First-principles data

- Pt5Al3 in No. 55, biaxially strained by +1.2% in the (001) plane: MEAM (force field) strain energy 3.378 meV/atom, mean in-plane stress σ_∥ (positive = tensile) 3.036 GPa
- GaB3N2P2 in No. 38, external pressure of 1.5 GPa: PBEsol cell parameter a 3.057 angstrom, b-axis length 6.095 angstrom, c-axis lattice parameter 8.798 angstrom, ρ 3.892 g/cc, nearest-neighbor distance averaged over all atoms 1.765 angstrom, shortest bond length from N to its first coordination sphere 1.618 angstrom
- ZrSnTe4, two-dimensional (2D) nanosheet: PBEsol formation enthalpy -0.41 eV per atom
- Co4InTl in No. 187: PBEsol density of states within about 0.2 eV of the Fermi energy 1.792 states/eV per atom, degree of spin polarisation around E_F -68.18 %, largest local spin magnetic moment μ_spin 1.443 μB
- magnesium silicon nitride in No. 160: PBEsol minimum optical phonon frequency ω_min at the Γ point (imaginary modes negative) 198.1 cm⁻¹
- Ta2WCN2 in No. 156: SevenNet-l3i5 (machine-learned potential) formation enthalpy -0.59 eV per atom
- CdMn2ZnSe4 in No. 6, biaxially strained by -1.5% in the (100) plane: PBE cell parameter a 7.248 angstrom, b-axis length 4.115 angstrom, c-axis lattice parameter 7.135 angstrom, ρ 4.976 g/cc, nearest-neighbor distance averaged over all atoms 2.507 angstrom, shortest bond length from Se to its first coordination sphere 2.470 angstrom
- ordered Ge0.25Si0.75 in No. 115, biaxially strained by +1.5% in the (100) plane: MACE-MPA-0 (machine-learned potential) minimum optical phonon frequency ω_min at the Γ point (imaginary modes negative) 137.4 cm⁻¹
- NiAg2Al3 in No. 123, biaxially strained by +1.5% in the (001) plane: PBEsol average volume per atom 14.7 A^3/atom
- gamma′-Fe4C in Pm-3m: PBE formation enthalpy 0.09 eV per atom
- alpha-tin monoselenide in No. 62, biaxially strained by +2.4% in the (100) plane: rev-vdW-DF2 electron effective mass 0.20 m₀
- CrTiCN in No. 8, biaxially strained by -2.4% in the (001) plane: LDA magnetic moment per atom 0.00 Bohr magnetons per atom
- ordered Sc0.5Ga0.5N in No. 74: PBE (remark: doubtful: it includes the strain energy of another functional's geometry) ΔE relative to the R-3m configuration 22.55 meV/atom
- 6H-silicon carbide, input structure: variant 2 in space group P63mc: PBEsol ΔE relative to P3m1 -534.5 meV/atom
- BiAsSe2Te in No. 160: PBE+D3(BJ) electron effective mass 0.12 m₀
- RbBSe3 in No. 14, biaxially strained by +1.6% in the (100) plane: PBE electron effective mass 0.83 m₀